DFT results

Q: What does r2SCAN give for Ba3Ag2O5 [Immm]?
A: The volume is 17.6 Å³ per atom.

Q: What does r2SCAN give for the Ni-Ru-Zn compound Ni₆RuZn [Fm3̄m]?
A: The energy of formation is -0.02 eV per atom.

Q: What does r2SCAN give for a (112̄) slab of Ti-Al compound Ti₃Al₇ [C2/m]?
A: The surface energy is 1.54 J/m².

Task: estimate the r2SCAN result for a (022̄1) slab of Ni₃CoSi₆P₂ [R3̄m] (spin-unpolarized).
Answer: work function 4.82 eV

Q: What does r2SCAN give for Zr₃W₂C₄ (zirconium tungsten carbide) [P3̄m1]?
A: The bulk modulus is 266 GPa.

Q: What does r2SCAN (on a learned potential's structures, which DFT didn't relax again where its forces were small, with any size correction from that potential's own relaxations) give for alpha-CrPO₄?
A: The migration barrier for interstitial Cu along the easiest path is 0.44 eV.

Task: estimate the r2SCAN+rVV10 result for the (001) surface of Sr2PtO3 [Imm2].
Answer: surface energy 0.90 J/m²

Q: What does r2SCAN give for PrIr₄Hg₂B₂ (praseodymium iridium mercury boride) [P6/mmm] (remark: 4f moments left out)?
A: The net moment is 0.00 μB per atom.